{"formula": "Co2NiSi6", "sg": "I4/mmm", "case": "under biaxial strain of +1.2% in the (001) plane", "xc": "PET-OMat-S (machine-learned potential)", "min. optical phonon freq. at Γ (imag. as negative) [1/cm]": 124.9}
{"formula": "Ga3AlAs4", "sg": "P-4m2", "case": "+2% biaxial strain in the (001) plane, other dimensions held", "xc": "DFT-PBE", "min. optical phonon freq. at Γ (imag. as negative) [1/cm]": 66.48}
{"formula": "Zn2HfSiO6", "sg": "R3", "xc": "DFT-PBEsol", "min. optical phonon freq. at Γ (imag. as negative) [1/cm]": 66.73}
{"formula": "GeSiO4", "sg": "Pmn21", "case": "+1.5% shear, axes [001] and [100]", "xc": "rigid-ion Morse (force field)", "min. optical phonon freq. at Γ (imag. as negative) [1/cm]": 153.7}
{"formula": "Ga3ScO6", "sg": "R3", "xc": "SevenNet-l3i5 (machine-learned potential)", "min. optical phonon freq. at Γ (imag. as negative) [1/cm]": 145.3}
{"formula": "Mo2Se3Te", "sg": "P3m1", "case": "under biaxial strain of -1% in the (0001) plane", "xc": "PET-OMAD-S+D3(BJ) (machine-learned potential)", "min. optical phonon freq. at Γ (imag. as negative) [1/cm]": 33.55}
{"formula": "YB6", "sg": "Pm-3m", "xc": "DFT-PBE", "min. optical phonon freq. at Γ (imag. as negative) [1/cm]": 105.5}
{"formula": "TiSiO4", "sg": "Cmmm", "case": "uniaxial [100] strain of -2.25%, laterally clamped", "xc": "DFT-PBE", "min. optical phonon freq. at Γ (imag. as negative) [1/cm]": 150.6}
{"formula": "Zn2SSe", "sg": "P-4m2", "case": "under biaxial strain of +1.5% in the (110) plane, other dimensions fixed", "xc": "DFT-PBE", "min. optical phonon freq. at Γ (imag. as negative) [1/cm]": 81.41, "mean clamped-ion dielectric constant": 6.689, "long-wavelength refractive index n∞ averaged over polarisation directions": 2.586}
{"formula": "Ga4PAs2Sb", "sg": "Amm2", "xc": "GFN1-xTB (tight binding)", "min. optical phonon freq. at Γ (imag. as negative) [1/cm]": 26.27}
{"formula": "cubic Laves phase SrRh2", "xc": "RPBE", "min. optical phonon freq. at Γ (imag. as negative) [1/cm]": 80.99}
{"formula": "Zn4S2SeTe", "sg": "R3m", "xc": "Stillinger-Weber (force field)", "min. optical phonon freq. at Γ (imag. as negative) [1/cm]": 53.85}
{"formula": "AuAsP2S7", "sg": "C2", "xc": "SevenNet-l3i5+D3(BJ) (machine-learned potential)", "min. optical phonon freq. at Γ (imag. as negative) [1/cm]": 42.82}
{"formula": "In3GaN3As", "sg": "P3m1", "case": "+3% shear, axes [0001] and [11-20]", "xc": "GFN1-xTB (tight binding)", "min. optical phonon freq. at Γ (imag. as negative) [1/cm]": 23.76}
{"formula": "YSc2N3", "sg": "Cmcm", "case": "-2.25% uniaxial strain along [010], other dimensions held", "xc": "PET-OMat-S (machine-learned potential)", "min. optical phonon freq. at Γ (imag. as negative) [1/cm]": 114.0}
{"formula": "PdNiSi4", "sg": "R-3m", "xc": "PET-OMat-S (machine-learned potential)", "remark": "doubtful: it relaxed to a cell whose proportions differ from the given one's by over 8%", "min. optical phonon freq. at Γ (imag. as negative) [1/cm]": 60.24}